pyrite-type SiN2, Cl_N, 1-in-16 replacement by HSE06 => computed widest gap near the Fermi level 4.181 eV, computed gap between filled and empty levels 4.181 eV
Zn2Ni3O8 [C2/m, no. 12] by HSE06 => computed widest gap near the Fermi level 2.212 eV, computed gap between filled and empty levels 2.212 eV